First-principles data

Al2Cu3Ni3 (Pmm2) / DFT (r2SCAN) / D(E) averaged from about 0.2 eV below to about 0.2 eV above EF 0.467 states/eV per atom
Hf2CaPbO6 (P4/mmm), under 6 GPa / DFT-PBEsol / effective mass of electrons 0.62 m0
fergusonite yttrium orthoniobate, +1.5% strain applied along the [001] axis / r2SCAN+rVV10 (remark: doubtful) / effective mass of electrons 1.56 m0
GaInAsSb (P3m1), -3.6% (0001) biaxial strain / MACE-MPA-0 (machine-learned potential) / cell volume per atom 28.7 Å³ per atom
CoCuGeSi (Pmc21), -1.2% uniaxial strain along [010] / DFT-PBEsol / distance from germanium to the furthest atom in its first coordination sphere 2.731 Å / average transverse strain 0.367 %
GeSSe, isolated sheet, in-plane strain: +1%, biaxial / hybrid DFT (HSE06) (remark: doubtful) / ionization potential 6.67 eV
ZnGa3 (Pm-3m) / DFT (r2SCAN) / D(E) averaged from about 0.2 eV below to about 0.2 eV above EF 0.297 states/eV per atom / avg. Fermi velocity vF 16.50 10⁵ m/s
SnSiO4 (Cmmm) / SevenNet-l3i5 (machine-learned potential) / cell volume per atom 10.1 Å³ per atom
HfGeSi4N8 (Pm) / DFT (r2SCAN) / formation energy -1.07 eV atom⁻¹
VTiSr2O6 (P4/mmm) / DFT-PBEsol / cell volume per atom 11.5 Å³ per atom
V2HfO6 (C222), -3% (100) biaxial strain, out-of-plane dimension fixed / DFT-PBE / calculated energy gap 0.00 eV
L12 FeNi3 (Pm-3m) / SevenNet-0 (machine-learned potential) / bulk modulus B0 174 GPa
NbTiSr2O6 (P4/mmm) / DFT-PBEsol / D(E) averaged from about 0.2 eV below to about 0.2 eV above EF 0.200 states/eV per atom
Sc2YN3 (Cmcm), -1.5% strain applied along the [010] axis / DFT-PBE / harmonic average of the effective mass of holes over crystal directions 0.352 m0 / strain energy 0.781 meV atom⁻¹ / axial stress under uniaxial loading (tensile positive) -1.100 GPa
Zr2Si3C2Ge3 (R3m) / DFT-PBE / formation energy 0.18 eV atom⁻¹
24R-carborundum, +2.4% strain along the [1-100] axis, no transverse cell relaxation / DFT-PBE / calculated Eg^dir 2.752 eV; vs measured: unstrained SiC (3C, F-43m): smallest direct gap 6.0 eV (298 K)